DFT results

amorphous Al2O3 on amorphous InGaZnO4, In atom (bonded to 4 O at 2.07 to 2.29 Å and 1 N at 2.14 Å; bonded to the added N; 1.1 Å into the amorphous InGaZnO4 from the interface) at an O vacancy with added N (charge -1; 2.5 Å into the amorphous InGaZnO4 from the interface) in a stack
functional: DFT-HSE06
remark: one small model of the interface; includes a wider rearrangement of the stack
IAO partial charge on In in the ground state: 1.18 e

the gas-phase reaction ZnHF → ZnH + F
functional: a collision-limit estimate on PBE0-D3(BJ)
remark: not checked against measurements
log10 of the upper-bound first-order rate constant (s⁻¹) in the high-pressure limit at 200 °C: -40.4
log10 of the upper-bound first-order rate constant (s⁻¹) in the high-pressure limit at 300 °C: -30.5
log10 of the upper-bound first-order rate constant (s⁻¹) in the high-pressure limit at 400 °C: -23.5

gaseous CHF2OCH3, name: difluoromethyl methyl ether
functional: ωB97X-D3(BJ)
bond distance d(C–H): 1.091 Å
shortest C–O bond distance: 1.348 Å
max. C-O bond distance: 1.434 Å
bond distance d(C–F): 1.365 Å

gaseous BMe2(NSi2H6), name: (disilylamino)dimethylborane
functional: B2GP-PLYP-D3(BJ)//ωB97X-D3(BJ)
remark: not checked against measurements
adiabatic ionization energy (AIE): 8.91 eV

fluorinated monoclinic HfO2(-111), with 18.3 F per nm², one impact of a neutral 25 eV F atom, incident along the normal, on a line that passes 1.14 Å from F 1.0 Å above the top and 1.30 Å from Hf 0.5 Å below the top, slab at 0 K, depths below the host's highest atom, negative above it
functional: r²SCAN molecular dynamics
remark: one trajectory, not a mean
E_kin,proj(t = 0.6 fs): 25.03 eV
E_kin,proj(t = 4.5 fs): 25.06 eV
E_kin,proj(t = 8.5 fs): 24.61 eV
E_kin,proj(t = 12.6 fs): 21.17 eV
E_kin,proj(t = 17 fs): 19.35 eV
E_kin,proj(t = 21.6 fs): 16.81 eV

orthorhombic LiSrGe2 in Pnma, DFT-r2SCAN optimised structure, b0 < a0 < c0
functional: LAK + Boltzmann transport with a constant mean free path
remark: the same calculation in r2SCAN missed its lab check; a component's sign depends on the scattering that is assumed; so anisotropic that a polycrystal's value can lie far from the mean
low-field Hall coefficient R0 for H ∥ a at T = 295 K: -6.28 ×10⁻¹⁰ m³/C
ordinary Hall effect (OHE) coefficient in a weak b-axis magnetic field at 295 K (negative for electrons): -3.53 ×10⁻¹⁰ m³/C
ordinary part of the weak-field Hall coefficient at 295 K for H//c (RH < 0 if electron-like): -0.220 ×10⁻¹⁰ m³/C
ordinary RH at 295 K (low-field limit, directional average, negative if electron-like): -3.34 ×10⁻¹⁰ m³/C

monoclinic (P21/c) HfO2 with Si on 6.25% of the cation sites, clamped to the polar phase's (111) plane at +3% biaxial strain, in its own lowest orientation, one quasi-random Hf30Si2O64 cell
functional: r²SCAN+rVV10
cell volume normalized per cation site: 33.43 Å^3
mean biaxial stress (tension positive): 0.3 GPa

InGaZnO4 in P2/m, N on O's site next to Sn on Ga's site, Ga and Zn ordered in rows, charge 0, on the O site with 2 Ga at 1.88 to 2.15 Å and 2 Zn at 1.97 Å
functional: DFT-r2SCAN
remark: such values missed their lab check, which had only other elements
initial-state Ga 2p core-level binding energy shift relative to the pristine crystal for an atom 2.4 Å from the defect center: -0.14 eV
mean initial-state Zn 2p binding energy shift of 2 atoms at 2.4 Å from the defect centre, relative to the pristine crystal: -0.02 eV
mean initial-state Zn 2p binding energy shift of 2 atoms at 3.6 Å from the defect centre, relative to the pristine crystal: -0.07 eV
initial-state In 3d core-level binding energy shift relative to the pristine crystal for an atom 4.6 Å from the defect center: 0.07 eV

Cu2O(100) surface bearing 5.6 bridging OH groups per nm², representing the native oxide of copper, inhibitor layer of butanethiol (bound by BuSH + OH* → C4H9S* + H2O), surface cell area 1.43 nm², 0.7 molecules nm⁻²
functional: r²SCAN+rVV10
vdW surface coverage fraction: 0.22
diameter of the largest opening between the molecules: 9.3 Å
mean z_top of the molecules above the surface: 4.3 Å

amorphous SiO2 with 4.1 OH per 100 Å² of surface, tris(acetylacetonato)iridium adsorbed on a full inhibitor layer of (dimethylamino)trimethylsilane (bound by SiMe3(NMe2) + H* → SiC3H9* + C2H7N; 2.8 per nm²), cell footprint 1.45 nm²
functional: transition-state theory on HSE06-D3(BJ)//r²SCAN+rVV10
remark: not checked against measurements; crowded by its periodic images; one patch of a glass that a learned potential made; the slab has a lower form; with estimated vibrations
Arrhenius desorption activation energy of the intact molecule at 250 °C: 0.85 eV
lg(k_des/s⁻¹), molecular desorption, T = 150 °C: 8.7
lg(k_des/s⁻¹), molecular desorption, T = 250 °C: 10.7
lg(k_des/s⁻¹), molecular desorption, T = 350 °C: 12.0

cubic Al3Sc in Pm-3m, L12 structure, in shear on (111) along [1-10], other stresses relaxed
functional: DFT-r2SCAN
shear force per unit deformed area at 19.9% shear strain: 8.37 GPa
shear force per unit deformed area at 21% shear strain: 8.37 GPa
shear force per unit deformed area at 22.8% shear strain: 8.05 GPa
shear force per unit deformed area at 24.5% shear strain: 6.81 GPa

native cobalt oxide, modelled as wurtzite CoO(0001) with 5.7 bridging OH/nm², reaction O-H* + Ru(EtCp)2 → O-Ru(EtCp)* + EtCpH (Ru(EtCp)2 = bis(ethylcyclopentadienyl)ruthenium) at a full inhibitor layer of acetylacetone (enol) (bound by Hacac + OH* → C5H7O2* + H2O; 2.8 per nm²), less one molecule per cell,, cell footprint 1.40 nm²
functional: r²SCAN+rVV10
remark: not checked against measurements; other bonds change too
reaction energy with the products still adsorbed, referenced to the separated reactants: 1.31 eV
overall energy change of reaction from isolated reactants to isolated products: 2.40 eV

single Mo atom adsorbed on Pt(111), adsorption only, no surface reaction
functional: RPBE
remark: the same calculation in r2SCAN+rVV10 missed its lab check
adsorption energy relative to the isolated gas-phase atom (positive = exothermic): 4.30 eV

a-Al2O3 functionalized with OH at 7.2 groups/nm², C atom (bonded to O and 2 C; C-O 1.27 Å, C-C 1.39 to 1.54 Å) of intact adsorbed hexafluoroacetylacetone (enol), coverage = 0.90/nm2
functional: r²SCAN ΔSCF on r²SCAN+rVV10 geometries
remark: its lab check passed, but had no case like this; one small patch, and a learned potential made the glass; the surface is metastable, as it has a lower form; less sure, as electrons probably drifted into a level that the hole pulls down
binding energy Eb of the carbon 1s level with respect to the vacuum level of the surface without adsorbates (calibrated to one measured line): 293.37 eV

a-InZnO (In:Zn = 1:1), O atom (bonded to 3 In and 2 Zn; 3.25 Å from the defect) at an O vacancy (charge 0; the missing O was bonded to 4 In; nearest metals In at 1.7 Å, In at 2.2 Å, In at 2.3 Å, In at 2.6 Å and Zn at 3.1 Å)
functional: DFT-r2SCAN
remark: not checked against measurements; a learned potential made the glass; includes a lasting rearrangement of the glass; with the core hole its sign may differ
O 1s BE shift (initial state only) vs. mean O BE of the defect-free film: -0.11 eV
initial-state chemical shift of the O 1s XPS binding energy from the same atom's defect-free value: -0.16 eV

the reaction SiBr2CH3* → SiBrCH3* + Br* on Si-terminated C54-TiSi2(111)
functional: optB88-vdW//rev-vdW-DF2
remark: not checked against measurements
reaction energy with each species adsorbed separately: -0.03 eV

a-GaZnO (Ga:Zn = 1:5), O atom (bonded to 4 Zn; to 3 Zn without the defect; 3.90 Å from the defect) at an O vacancy (charge +2; the missing O was bonded to 1 Ga and 3 Zn; nearest metals Zn at 2.3 Å, Zn at 2.4 Å, Ga at 2.7 Å, Zn at 2.7 Å and Zn at 3.2 Å)
functional: DFT-r2SCAN
remark: such values missed their lab check; a learned potential made the glass
¹⁷O quadrupolar coupling constant C_Q: -2.65 MHz
asymmetry parameter η of the electric field gradient tensor: 0.65

gaseous ethylbenzene (PhEt), C atom (bonded to 2 H and 2 C), isolated molecule
functional: HSE06 ΔSCF on r²SCAN+rVV10 geometries
binding energy Eb of the carbon 1s level with respect to the vacuum level on a scale anchored to one measured peak: 290.63 eV
ΔEB(C 1s) relative to C bound to 4 H in CH4(g): -0.21 eV

gas-phase dissociative ionization e⁻ + Co(allyl)(CO)2 → Co(allyl)(CO) + CO⁺ + 2 e⁻
functional: PBE0-D3(BJ)//ωB97X-D3(BJ)
remark: not checked against measurements; the double hybrid and the other functionals disagree
thermodynamic threshold energy at 0 K: 15.55 eV

gas-phase reaction Ir(EtCp)(CO)2 → Ir(CO)2 + EtCp
functional: PBE0-D3(BJ)
remark: not checked against measurements; spin-orbit coupling is treated only roughly
reaction enthalpy ΔrH at T = 298 K: 389.8 kJ mol⁻¹
ΔrS(298 K, 1 bar): 190 J/(mol K)

diamond cubic Si in Fd-3m, Si–As complex (Si_i–As_Si), most stable geometry for each charge state
functional: DFT-r2SCAN
relaxation volume (charge state +1, electron reservoir at the VBM): 17.2 Å^3
relaxation volume ΔV_rel of the +1 charge state, Fermi energy at the conduction band edge: 14.3 Å^3
min. slope of formation energy vs. (001) biaxial tensile strain across orientational variants of the defect, q = +1, EF = VBM: -166 meV/%
(dE_f/dε_∥)_max over orientations, (001) biaxial strain, tension positive, q = +1, EF = E_VBM: -114 meV/%
lowest slope of formation energy vs. tensile strain among defect orientations, uniaxial stress along [110], charge +1, Fermi level at the valence band maximum: -142 meV/%
maximum strain derivative of the defect formation energy over orientations, uniaxial tension along [110], charge state +1, Fermi level at the VBM: -14 meV/%

a-GaZnO (Ga:Zn = 2:1), Zn atom (bonded to 4 O; 3.07 Å from the defect) at an O vacancy holding one H (charge +1; as H on metal; the missing O was bonded to 2 Ga and 1 Zn; nearest metals Ga at 1.8 Å, Zn at 2.0 Å, Ga at 2.5 Å, Zn at 3.1 Å and Ga at 3.3 Å)
functional: LAK on r²SCAN geometries
remark: such values missed their lab check; a learned potential made the glass; the sign means little, as η is near 1
C_Q (e²qQ/h) of ⁶⁷Zn: -34.6 MHz

a-InGaZnO (In:Ga:Zn = 4:1:1), In atom (bonded to 5 O; to 4 O without the defect; 3.37 Å from the defect) at interstitial H (charge -1; as a hydroxyl; nearest metals In at 2.4 Å, Zn at 2.5 Å, In at 2.5 Å, In at 2.8 Å and In at 2.9 Å)
functional: HSE06 on r²SCAN geometries
remark: such values missed their lab check, which had only other elements; a learned potential made the glass; metals trap two of the electrons, and in HSE06 such forms are almost never as stable as charge +1; includes a lasting rearrangement of the glass
¹¹⁵In quadrupolar coupling constant C_Q: 143 MHz

the gas-phase ion-pair formation e⁻ + AlCl2(OiPr) → AlCl(OiPr)⁺ (rearranged) + Cl⁻ + e⁻
functional: r²SCAN-D4//ωB97X-D3(BJ)
remark: not checked against measurements
thermodynamic threshold energy at 0 K: 8.49 eV

amorphous TiO2 with 4.1 OH per 100 Å² of surface, reaction O-[C6H11]* + HfCl4 → O-HfCl3* + [C6H11]Cl at a full inhibitor layer of 3-hexyne (bound by hexyne + H* → C6H11*; 2.7 per nm²), cell footprint 1.46 nm²
functional: r²SCAN+rVV10
remark: an unconfirmed saddle; one patch of a glass that a learned potential made
d(C–Cl) of the reacting pair at the TS: 1.76 Å
d(Hf–O) of the reacting pair at the TS: 2.13 Å
d(C–O) of the reacting pair at the TS: 1.84 Å
d(Hf–Cl) of the reacting pair at the TS: 3.70 Å

AlMe3 adsorbed on Ge(110), with one H on each top Ge atom, coverage 0.74 per nm², intact
functional: r²SCAN+rVV10
deformation energy of the surface: 0.02 eV
energy cost of distorting the adsorbate from its free geometry to its adsorbed geometry: 0.07 eV
E_int between the deformed adsorbate and surface: -0.57 eV
Ec^nl contribution to E_ads: -0.26 eV

a-InGaZnO (In:Ga:Zn = 1:2:1), Ga atom (bonded to 6 O at 1.92 to 2.33 Å), defect-free, melt-quenched sample 1
functional: LAK on r²SCAN geometries
remark: such values missed their lab check; a learned potential made the glass
⁷¹Ga NMR quadrupolar coupling parameter C_Q: 20.4 MHz

clean (0001) facet of Ru, reaction [C5H14NSi]* + Ta(NMe2)5 → NMe2* + [C5H14NSi]Ta(NMe2)4* (Ta(NMe2)5 = pentakis(dimethylamido)tantalum) at a full inhibitor layer of (dimethylamino)trimethylsilane (bound by SiMe3(NMe2) → SiC5H14N* + ½ H2; 1.9 per nm²), less one molecule per cell,, 1.57 nm² periodic slab, gas held at 10 Pa
functional: transition-state theory on rev-vdW-DF2//r²SCAN+rVV10
remark: not checked against measurements; from a constrained structure, not a true saddle; with estimated vibrations
base-10 logarithm of the unimolecular rate constant from the adsorbed state in s⁻¹ at 250 °C: -23.5

a-InGaZnO (In:Ga:Zn = 2:2:1), O atom (bonded to 1 In, 1 Ga and 1 Zn; to 1 In and 2 Ga without the defect; 3.33 Å from the defect) at interstitial H (charge -1; as a hydroxyl; nearest metals Zn at 2.5 Å, In at 2.7 Å, Zn at 2.7 Å, In at 3.0 Å and Ga at 3.1 Å)
functional: DFT-r2SCAN
remark: such values missed their lab check; a learned potential made the glass; metals trap two of the electrons, and in HSE06 such forms are almost never as stable as charge +1
¹⁷O quadrupolar coupling constant C_Q: -3.12 MHz
asymmetry parameter η of the electric field gradient tensor: 0.82

rock-salt MgO, vacancy–Al complex (V_Mg–Al_Mg), minimum-energy geometry along the jump path
functional: DFT-PBEsol
remark: a rival form or path lies close; not checked against measurements
relaxation volume (charge state -1, electron reservoir at the VBM): -1.5 Å^3
relaxation volume ΔV_rel of the -1 charge state, Fermi energy at the conduction band edge: -11.3 Å^3

V_O with added Cl near the a-HfO2/a-InGaZn4O7 interface, within non-crystalline HfO2, 0.2 Å from interface no. 1
functional: DFT-r2SCAN
remark: one site in one model; the defect moves or rebonds away from this site; a lower structure may be missing; not checked against measurements
energy required to remove the Cl atom to a free atom, with the Fermi level at the VBM of amorphous InGaZn4O7: 0.05 eV
Eb(Cl) at EF = midgap of a-InGaZn4O7 (vs. free Cl atom, Eb > 0 means bound): 0.71 eV
E_bind of Cl (isolated-atom reference, positive = stable against loss of the atom), EF at the amorphous InGaZn4O7 CBM: 1.37 eV

NH3* + Cl* → NH2* + HCl* on the Si-terminated TiSi(210) surface (b < c < a)
functional: RPBE//rev-vdW-DF2
remark: not checked against measurements
reaction energy with each species adsorbed separately: 1.55 eV